crystal & space group & system & theory & remark & VBM depth below vacuum [eV] \\
\hline
ordered GeS$_{0.25}$Se$_{0.75}$ & P2$_1$/m, monoclinic & ultrathin sheet, N = 3 layers & rVV10 & - & 4.87 \\
ZrBrCl & R3m, rhombohedral & ultrathin sheet, N = 3 layers & HSE06+D3(BJ) & doubtful & 4.36 \\
ScSbSe$_2$Te & - & neutral Te vacancy (next to 3 Sb) in a sheet, 30-site supercell & LDA & doubtful & 5.13 \\
RbCl$_2$F & Cm, monoclinic & (010) facet, film 11.5 angstroms in thickness & r2SCAN & - & 6.38 \\
B$_2$PSb & R3m, rhombohedral & (11-20) facet, film 8.6 angstroms in thickness & vdW-DF-cx & - & 4.90 \\
H$_2$Cd$_2$O$_3$ & P-3m1, trigonal & ultrathin sheet, number of layers: 1 & LDA & - & 4.02 \\
ZrSn3S7Se & Pm & sheet, 2 layers & HLE17 & - & 7.79 \\
Sr2Cu2ZnO2S2 & I4/mmm & (100) surface, 7.9 Å film & MS-PBEl & - & 3.98 \\
PbCd$_2$STe$_2$ & P3m1, trigonal & (11-20) facet, film 7.0 angstroms in thickness & HSE06 & - & 5.48 \\
MgPbSSe & P-6m2 & (11-20) surface, 6.0 Å film & LDA & - & 5.04 \\
Na$_2$PtS$_2$ & Immm, orthorhombic & (010) facet, film 13.2 angstroms in thickness & LDA & - & 4.88 \\
AgCd2AlSe4 & I-42m & (100) surface, 15.0 Å film & HSE06 & - & 6.51 \\